First-principles data

YRh2B2 (Fddd), (011) surface
functional: r²SCAN
work function Φ: 3.1 eV

BeCu₁₈O (R3m, No. 160), (0001) slab
functional: r²SCAN
surface energy: 0.1 J/m2